HSE06 hybrid DFT predicts that the (110) surface of Sc5Ir4In [P4/mmm] (6.6 Å film) has a computed band gap of 0.00 eV.
HSE06 hybrid DFT gives Al2B3Ga3P8 [P222] a computed band gap of 1.56 eV.
HSE06 hybrid DFT gives O6Pb2RuTa(11-20) [R-3] (11.3-Å-thick slab) a computed band gap of 1.34 eV.
HISS gives Ag2CaF8Ge [Cmmm] a computed band gap of 4.77 eV.